First-principles data

monoclinic Ag2AlGaGeO6 (space group #5) by DFT-PBEsol -> me* 0.44 m0
trigonal manganese diselenide (MnSe2) (space group #164) by hybrid DFT (HSE06) -> calculated band gap 0.0 eV
monoclinic ordered InSbS1.5Te1.5 (space group #10), strained +2.4% in shear between [100] and [010] by HSE06+D3(BJ) -> DOS near EF (about ±0.2 eV) 0.166 states/eV per atom
orthorhombic V5Tl (space group #65) by HISS+SOC -> DOS near EF (about ±0.2 eV) 0.453 states/eV per atom
tetragonal Mn4Fe3Ni (space group #115) by SevenNet-l3i5 (machine-learned potential) -> GH 95.89 GPa, Young's modulus E in the Hill approximation 256.5 GPa, elastic tensor component C11 321.3 GPa, elastic tensor component C12 218.8 GPa, elastic tensor component C13 240.6 GPa, elastic tensor component C33 324.0 GPa
HfIr5Cd4 (space group P4/mmm) by PET-OMat-S (machine-learned potential) -> volume per atom 17 Å3/atom
tetragonal Hf4Ni4TlInSb2 (space group #82) by MN12-SX -> calculated band gap 0.5 eV
ZrVSi2O7 (space group C2), spins alternating (010) planes by DFT (r2SCAN) -> highest spin moment of any atom 2.624 μ_B